Calculated properties

We ran PBEsol on Cu2ZnHfS4 (Pmn21) and found that its E_f is -0.80 eV/atom.

We ran BEEF-vdW on triclinic C₁₈H₁₀Te₄ (P-1) and found that its calculated E_g is 0.00 eV.